{"formula": "Hf₂NbMo₃", "sg": "R3̄m, no. 166", "xc": "HSE06 hybrid DFT", "average DOS within approximately ±0.2 eV of the Fermi level [states/eV per atom]": 0.451}
{"formula": "Co₅Pd", "sg": "P3̄m1, no. 164", "xc": "HSE06 hybrid DFT", "average DOS within approximately ±0.2 eV of the Fermi level [states/eV per atom]": 0.438, "spin polarization near the Fermi level [%]": -49.77, "maximum site-projected spin moment [Bohr magnetons]": 2.157}
{"formula": "Ta₃B₄", "sg": "Immm, no. 71", "case": "under uniaxial strain of -1.5% in the [001] direction", "xc": "DFT (PBEsol)", "average DOS within approximately ±0.2 eV of the Fermi level [states/eV per atom]": 0.264, "E_strained − E_unstrained [meV per atom]": 3.982, "applied uniaxial stress (σ > 0 for tension) [GPa]": -8.284}
{"formula": "Hf₃Fe", "sg": "P4/mmm, no. 123", "xc": "DFT (PBEsol)", "average DOS within approximately ±0.2 eV of the Fermi level [states/eV per atom]": 1.127, "average Fermi velocity [10⁵ m/s]": 3.017, "spin polarization near the Fermi level [%]": 4.71, "maximum site-projected spin moment [Bohr magnetons]": 0.272, "relative energy vs. the Cmcm polymorph [meV per atom]": 48.80}
{"formula": "PtTe", "sg": "R-3m", "case": "+1.5% shear strain between [11-20] and [1-100]", "xc": "rev-vdW-DF2", "average DOS within approximately ±0.2 eV of the Fermi level [states/eV per atom]": 0.482, "average Fermi velocity [10⁵ m/s]": 7.879, "E_strained − E_unstrained [meV per atom]": 0.603, "tangential stress [GPa]": 0.549}
{"formula": "Ca2MgRh2", "sg": "Immm", "xc": "DFT-LDA", "average DOS within approximately ±0.2 eV of the Fermi level [states/eV per atom]": 0.517}
{"formula": "ScPt₆Ag", "sg": "P4/mmm, no. 123", "case": "(001) plane strained biaxially by +0.8%", "xc": "r2SCAN meta-GGA", "average DOS within approximately ±0.2 eV of the Fermi level [states/eV per atom]": 0.922, "E_strained − E_unstrained [meV per atom]": 1.652, "mean in-plane stress (negative in compression) [GPa]": 2.055}
{"formula": "AgSn", "sg": "P4mm, no. 99", "xc": "PBEsol+D3(BJ)", "remark": "doubtful", "average DOS within approximately ±0.2 eV of the Fermi level [states/eV per atom]": 0.327}
{"formula": "Fe₄Pt₃Ni", "sg": "I4/mmm, no. 139", "xc": "vdW-DF-cx", "average DOS within approximately ±0.2 eV of the Fermi level [states/eV per atom]": 0.630, "spin polarization near the Fermi level [%]": -44.23, "maximum site-projected spin moment [Bohr magnetons]": 2.765}
{"formula": "Y₂NiAl₄Si₂", "sg": "I4/mmm, no. 139", "xc": "WC", "average DOS within approximately ±0.2 eV of the Fermi level [states/eV per atom]": 0.352}
{"formula": "HfTa₂Ge₂", "sg": "P4/mbm, no. 127", "case": "under uniaxial strain of +1% in the [110] direction", "xc": "HSE06 hybrid DFT", "average DOS within approximately ±0.2 eV of the Fermi level [states/eV per atom]": 0.184}
{"formula": "PtLi₇", "sg": "Fm3̄m, no. 225", "case": "in the unit cell of PtAg₇", "xc": "DFT (PBEsol)", "average DOS within approximately ±0.2 eV of the Fermi level [states/eV per atom]": 0.369}